Simulation summary

According to RPBE//r²SCAN+rVV10, the reaction SiH3CH3(g) → SiH2CH3* + H* (dissociative adsorption; SiH2CH3 goes to the Ge atom and H to the Si atom) at the two atoms of one dimer (bare Si and bare Ge) on clean Si0.75Ge0.25(001)-2×1, strained to the lattice of Si (−1.0%) (2.36 nm² cell) (remark: r2SCAN+rVV10 missed its lab check on barriers; one random arrangement of the alloy) has an energy barrier measured from the adsorbed state of 0.40 eV, a transition state energy with respect to the isolated reactants of 0.47 eV, a reverse activation barrier Ea(rev) of 1.68 eV and an overall reaction barrier, maximum energy rise from any state to a subsequent state of 0.47 eV.

At the rev-vdW-DF2 level, solid Ga2(C11H24Te2)Cl6 (C11H24Te2 has SMILES CC(C)(C)[Te]CCC[Te]C(C)(C)C) (crystalline molecular solid, P-1 symmetry, primitive-cell Z = 2) (remark: this method missed its lab check on differences between like compounds; probably too high, as the crystal has no thermal expansion or disorder) shows a S_gas − S_solid at 298 K and 1 bar of 263 J/(mol K).

At the transition-state theory on optB88-vdW//r²SCAN+rVV10 level, H2 adsorbed on a full inhibitor layer of aniline (bound by aniline + OH* → C6H6N* + H2O; 3.6 per nm²) on OH-covered wurtzite CoO(0001) (5.7 bridging OH/nm²) as a model for the native oxide on Co (1.40 nm² supercell, gas pressure 10 Pa) (remark: r2SCAN+rVV10 missed its lab check on layers' densities and losses; includes a rearrangement of the surface; the reference surface relaxed to a lower form; this method nearly closes the oxide's gap) shows a log10 of the equilibrium fractional coverage of the molecular (non-dissociated) precursor state at 250 °C, ignoring its reactions of -7.0.

According to DFT-PBEsol, polar orthorhombic (Pca21) Hf0.5Zr0.5O2 with Gd on 12.5% of the cation sites and compensating vacancies on 3.12% of the O sites ((111) film at 0% biaxial strain, one quasi-random Hf14Zr14Gd4O62 cell, single domain, axis 1 the long one and 3 along the polarization as counted from fluorite) (remark: not checked against measurements) has an effective thin-film piezoelectric coefficient d33,f (substrate-clamped, along the surface normal) of -0.07 pm/V.

According to DFT-r2SCAN, an In atom (bonded to 5 O at 2.05 to 2.30 Å) in a-In–Ga–Zn–O with cation ratio In:Ga:Zn = 4:1:1 (non-defective cell, melt-quench realization 4) (remark: such values missed their lab check, which had only other elements; a learned potential made the glass; the sign means little, as η is near 1) has a ¹¹⁵In nuclear quadrupole coupling constant (C_Q) of 275 MHz and an asymmetry ηQ of the quadrupole coupling tensor of 0.92.

At the PBEsol (partly with r²SCAN force constants) + T-matrix and Boltzmann transport level, Si substituting for Zn in indium gallium zinc oxide (space group R3m, #160) (ordered cell, q = +2, no phonon-electron scattering, isotropic average) (remark: the same calculation in r2SCAN missed its lab check on dopants that give free carriers; the defect's scattering is probably a little low; the real, disordered material conducts heat much less well) shows a n_defect for a 10% reduction in κL at 300 K of 2.3e+19 cm^-3 and a n_defect for a 50% reduction in κL at 300 K of 5.3e+20 cm^-3.

According to TASK on r²SCAN geometries, heavily doped GaAs (F-43m) with 1.56% substitution of As by Si ([Si] = 3.4×10²⁰ cm⁻³) (periodically repeated neutral dopants, lattice constants fixed at the undoped r2SCAN values, no SOC) (remark: not checked against measurements) has a doped-to-undoped band velocity ratio at the Fermi surface, corrected for supercell band folding of 0.98, an unfolded spectral weight at the Fermi level of 92 %, a Si character of the band at the Fermi surface of 3.0 % and a Fermi-surface band character from the original atom on the dopant site, before substitution of 1.2 %.

According to DFT-HSE06, O substituting for C next to B substituting for Si in 4H-silicon carbide (4H polytype, charge 0, spin 1/2, on the hexagonal site of C and the quasi-cubic site of Si, about Cs symmetry, nucleus: Si with 4 C at 1.88 to 1.92 Å, 2.63 Å from the atom with the most spin) (remark: the isotropic part lacks core polarization) has a ²⁹Si A-tensor principal component of least magnitude of -7.30 MHz, an intermediate-magnitude principal value of the ²⁹Si hyperfine tensor of -8.20 MHz and a largest-magnitude principal value of the ²⁹Si hyperfine tensor of -15.2 MHz.